DFT results

Calculations on a neutral chromium antisite on the iron site in Mo2Cr3Fe (R-3m) (24 atoms per supercell) with HSE12s yield a density of states within about 0.4 eV of the Fermi level of 0.667 states/eV per atom.

With r2SCAN+rVV10, we obtain for the neutral cadmium vacancy in hexagonal lithium cadmium borate (36 atoms per supercell) a net spin moment of the cell of 1.997 μB and a largest spin moment on one atom of 0.509 μB.

With r²SCAN, we obtain for a substitutional lead impurity at the gallium site in In3GaNAs3 (P1) (1/4 substitution) a substitution energy of 1.3 eV.

With HSE06, we obtain for the (11-20) Co3PdNi surface (R3m) (8.9 Å slab) (remark: doubtful: it includes the strain energy of another functional's geometry) a surface energy of 1.3 J/m2.

With vdW-DF-cx, we obtain for neutral interstitial rubidium in Rb2PdH6 (Fm-3m) (36 atoms per supercell) (remark: doubtful) a net spin moment of the cell of 0.188 μB and a largest spin moment on one atom of 0.018 μB.

With rVV10, we obtain for the neutral sulfur vacancy (site 3 of 4) in Pt4S4Se3Te (Pm) (24 atoms per supercell) a density of states within about 0.4 eV of the Fermi level of 0.327 states/eV per atom.

Calculations on the (10-10) surface of SrPdIn (P-62m) (13.0 Å film) with GGA-PBEsol yield a surface energy of 0.8 J/m2.

Calculations on a substitutional iridium impurity at the tantalum site in ditantalum silicide (I4/mcm) (1/16 substitution) with rMS-RPBEl yield a density of states within about 0.4 eV of the Fermi level of 0.566 states/eV per atom.